Computed values

- VNi, (110)-oriented film, slab thickness ca. 9 Å, Miller indices {100} in the underlying cubic lattice, Co substitution at the outermost Ni positions: PBEsol density of states within about 0.2 eV of the Fermi level 1.312 states/eV per atom